{"compound": "TiN (100), bare", "system": "dicarbonyl(cyclopentadienyl)(ethyl)ruthenium adsorbed on a full inhibitor layer of acetylacetone (enol) (bound by Hacac → C5H7O2* + ½ H2; 3.4 per nm²), less one molecule per cell,, 1.78 nm² cell, gas at 10 Pa", "method": "transition-state theory on rev-vdW-DF2//r2SCAN+rVV10", "remark": "not checked against measurements; its electronic state is in doubt; with estimated vibrations", "common logarithm of the fraction of sites occupied by the intact molecule at equilibrium at 250 °C, disregarding reactions": -11.7}
{"compound": "dehydrated surface of amorphous SiO2 bearing strained, exposed Si centers and 1.4 free OH groups per square nanometer", "system": "bis(cyclopentadienyl)ruthenium adsorbed, 1.45 nm² cell, gas at 10 Pa", "method": "transition-state theory on ωB97M-V//r2SCAN+rVV10", "remark": "not checked against measurements; one patch of a glass that a learned potential made; the slab has a lower form", "common logarithm of the fraction of sites occupied by the intact molecule at equilibrium at 250 °C, disregarding reactions": -5.1}